DFT results

Crystal  Space group  Functional  Shear modulus G [GPa]  E-modulus [GPa]
nickel germanate  Pnma  r2SCAN+U  72  186